Computed values

According to DFT-r2SCAN, rhombohedral magnesium cadmium tin oxide (MgCdSn2O6) (R3) has an E_form of -2.00 eV per atom.
According to DFT-r2SCAN, the (0001) surface of 4H-germanium (d_slab = 13.2 Å, hydrogen termination) (remark: doubtful: it includes the strain energy of another functional's geometry) has a γ (relative to bulk and molecular H2) of 0.280 J m-2.